Computed values

## HfTaN2 in R3m, on the lattice of HfZrN2
PBEsol results
ab-plane ρ × λ: 12.65 10⁻¹⁶ Ω m²
ρ0λ along c: 11.28 10⁻¹⁶ Ω m²

## NbRuCo2 in P4/mmm
PBEsol results
ab-plane ρ × λ: 6.792 10⁻¹⁶ Ω m²
ρ0λ along c: 5.686 10⁻¹⁶ Ω m²

## YAu2 in No. 139
PBE results
ab-plane ρ × λ: 17.57 10⁻¹⁶ Ω m²
ρ0λ along c: 13.64 10⁻¹⁶ Ω m²

## γ-TiAl in P4/mmm
PBE results
ab-plane ρ × λ: 8.307 10⁻¹⁶ Ω m²
ρ0λ along c: 10.33 10⁻¹⁶ Ω m²

## MoSi2-type Ti2Pd
PBE results
ab-plane ρ × λ: 10.51 10⁻¹⁶ Ω m²
ρ0λ along c: 13.71 10⁻¹⁶ Ω m²

## ordered Hf0.5Ti0.5C in No. 123
PBEsol results
ab-plane ρ × λ: 25.62 10⁻¹⁶ Ω m²
ρ0λ along c: 24.44 10⁻¹⁶ Ω m²

## NbVC2 in R3m
PBEsol results
ab-plane ρ × λ: 9.977 10⁻¹⁶ Ω m²
ρ0λ along c: 13.39 10⁻¹⁶ Ω m²

## TiNbSi2 in R-3m
PBEsol results
ab-plane ρ × λ: 12.45 10⁻¹⁶ Ω m²
ρ0λ along c: 18.14 10⁻¹⁶ Ω m²